Simulation summary

Within HSE06 (partly with r2SCAN force constants) + T-matrix and Boltzmann transport, In on C's site in 4H-SiC (P63mc) (4H polytype, hexagonal (h) C site, charge +1, 2 unpaired electrons, no free-carrier scattering, 1e20 defects/cm³, averaged over directions) (remark: the same calculation in r2SCAN missed its lab check on dopants that give free carriers; the defect's scattering is probably a little low; leaves out scattering by the defect's spin or reorientation; from a small supercell, whose images affect the defect strongly) is found to have a reduction of the lattice thermal conductivity at 300 K of 73 % and an added thermal resistivity at 300 K of 5.8 m K/kW.
Within HSE06 (partly with r2SCAN force constants) + T-matrix and Boltzmann transport, a Zr substitutional on Zn in rhombohedral ZnInGaO$_{4}$ (R3m) (ordered approximant, 1e20 defects/cc, each with charge +2, excl. free-carrier scattering, directional avg.) (remark: the same calculation in r2SCAN missed its lab check on dopants that give free carriers; the defect's scattering is probably a little low; the real, disordered material conducts heat much less well; probably a little high, from the phonon mesh) is found to have a reduction of the lattice thermal conductivity at 300 K of 12 % and an added thermal resistivity at 300 K of 5.4 m K/kW.
Within r2SCAN + T-matrix and Boltzmann transport, a Zn substitutional on B in c-BN (charge state +1, 2 unpaired electrons, free-carrier scattering neglected, defect concentration 1 × 10²⁰ cm⁻³) (remark: this method missed its lab check on dopants that give free carriers; the defect's scattering is probably a little low; leaves out scattering by the defect's spin or reorientation; rough, as its spin state depends on the k-points; sensitive to a small gap between the defect's levels) is found to have a reduction of the lattice thermal conductivity at 300 K of 63 % and an added thermal resistivity at 300 K of 2.1 m K/kW.
The Al vacancy in AlN (charge state -3, free-carrier scattering neglected, defect concentration 1 × 10²⁰ cm⁻³, directionally averaged) was studied in PBEsol (partly with r2SCAN force constants) + T-matrix and Boltzmann transport (remark: the same calculation in r2SCAN missed its lab check on dopants that give free carriers; the defect's scattering is probably a little low; a lower structure may have been missed; this charge state may not be the stable one; rough, as a distortion around the defect is nearly unstable), where its reduction of the lattice thermal conductivity at 300 K equals 61 % and its added thermal resistivity at 300 K equals 5.1 m K/kW.
Within HSE06 (partly with r2SCAN force constants) + T-matrix and Boltzmann transport, a Fe interstitial in MgO (charge state +1, 3 unpaired electrons, free-carrier scattering neglected, defect concentration 1 × 10²⁰ cm⁻³) (remark: the same calculation in r2SCAN missed its lab check on dopants that give free carriers; the defect's scattering is probably a little low; leaves out scattering by the defect's spin or reorientation; rough, as an atom is too loosely held to be harmonic) is found to have a reduction of the lattice thermal conductivity at 300 K of 42 % and an added thermal resistivity at 300 K of 13 m K/kW.
Within r2SCAN + T-matrix and Boltzmann transport, a B substitutional on In in c-In$_{2}$O$_{3}$ (B displaced from the C2 In site (B_i–V_In-like), q = 0, 1×10²⁰ defects/cm³) (remark: this method missed its lab check) is found to have a reduction of the lattice thermal conductivity at 300 K of 32 % and an added thermal resistivity at 300 K of 35 m K/kW.
Within PBEsol (partly with r2SCAN force constants) + T-matrix and Boltzmann transport, B on Be's site in wurtzite BeO (P63mc) (charge +1, no free-carrier scattering, 1e20 defects/cm³, averaged over directions) (remark: the same calculation in r2SCAN missed its lab check on dopants that give free carriers; the defect's scattering is probably a little low) is found to have a reduction of the lattice thermal conductivity at 300 K of 26 % and an added thermal resistivity at 300 K of 0.96 m K/kW.
A Ge substitutional on P in zinc-blende AlP (F$\bar{4}$3m) (charge state -1, free-carrier scattering neglected, defect concentration 1 × 10²⁰ cm⁻³) was studied in HSE06 (partly with r2SCAN force constants) + T-matrix and Boltzmann transport (remark: the same calculation in r2SCAN missed its lab check on dopants that give free carriers; the defect's scattering is probably a little low), where its reduction of the lattice thermal conductivity at 300 K equals 45 % and its added thermal resistivity at 300 K equals 7.8 m K/kW.
A Cu interstitial in c-BAs (charge state +1, free-carrier scattering neglected, defect concentration 1 × 10²⁰ cm⁻³) was studied in PBEsol (partly with r2SCAN force constants) + T-matrix and Boltzmann transport (remark: the same calculation in r2SCAN missed its lab check on dopants that give free carriers), where its reduction of the lattice thermal conductivity at 300 K equals 88 % and its added thermal resistivity at 300 K equals 5.8 m K/kW.
A C substitutional on O in rutile GeO$_{2}$ (isotropic average, with 1e20 neutral defects per cm³) was studied in HSE06 (partly with r2SCAN force constants) + T-matrix and Boltzmann transport (remark: the same calculation in r2SCAN missed its lab check; the change in the bonds probably reaches beyond the atoms calculated), where its reduction of the lattice thermal conductivity at 300 K equals 13 % and its added thermal resistivity at 300 K equals 2.7 m K/kW.
Within PBEsol (partly with r2SCAN force constants) + T-matrix and Boltzmann transport, a B interstitial in zinc-blende Ge$_{0.5}$Si$_{0.5}$ (ordered approximant, net defect charge +1 e, 1×10²⁶ defects/m³, e-ph scattering omitted) (remark: the same calculation in r2SCAN missed its lab check on dopants that give free carriers; from a small supercell, whose images affect the defect strongly; the real, disordered material conducts heat much less well) is found to have a reduction of the lattice thermal conductivity at 300 K of 35 % and an added thermal resistivity at 300 K of 5.0 m K/kW.
A Ta substitutional on Al in AlAs (charge q = 0, 2S = 2, n$_{def}$ = 1×10²⁰ cm⁻³) was studied in PBEsol (partly with r2SCAN force constants) + T-matrix and Boltzmann transport (remark: the same calculation in r2SCAN missed its lab check; leaves out scattering by the defect's spin or reorientation), where its reduction of the lattice thermal conductivity at 300 K equals 65 % and its added thermal resistivity at 300 K equals 26 m K/kW.
Within r2SCAN + T-matrix and Boltzmann transport, a Zn interstitial in cubic diamond (C) (charge state +2, free-carrier scattering neglected, defect concentration 1 × 10²⁰ cm⁻³) (remark: this method missed its lab check on dopants that give free carriers; may not be converged in the phonon mesh) is found to have a reduction of the lattice thermal conductivity at 300 K of 87 % and an added thermal resistivity at 300 K of 2.9 m K/kW.
A S substitutional in Ge (neutral point defects, number density 1·10²⁰ cm⁻³) was studied in r2SCAN + T-matrix and Boltzmann transport (remark: this method missed its lab check; rough, as its electronic state depends on the k-points; sensitive to a small gap between the defect's levels), where its reduction of the lattice thermal conductivity at 300 K equals 46 % and its added thermal resistivity at 300 K equals 14 m K/kW.
Within HSE06 (partly with r2SCAN force constants) + T-matrix and Boltzmann transport, a Mg substitutional on Ga in GaP (charge state -1, free-carrier scattering neglected, defect concentration 1 × 10²⁰ cm⁻³) (remark: the same calculation in r2SCAN missed its lab check on dopants that give free carriers; the defect's scattering is probably a little low) is found to have a reduction of the lattice thermal conductivity at 300 K of 45 % and an added thermal resistivity at 300 K of 7.2 m K/kW.
Within PBEsol (partly with r2SCAN force constants) + T-matrix and Boltzmann transport, an Al substitutional on Ga in GaAs (neutral point defects, number density 1·10²⁰ cm⁻³) (remark: the same calculation in r2SCAN missed its lab check) is found to have a reduction of the lattice thermal conductivity at 300 K of 11 % and an added thermal resistivity at 300 K of 3.4 m K/kW.